{"compound": "Ru (ruthenium metal)", "system": "(10-10) slab, thickness t = 7.0 Å", "method": "r²SCAN", "electronic density of states near the Fermi level (within about 0.2 eV) [states/eV per atom]": 1.349}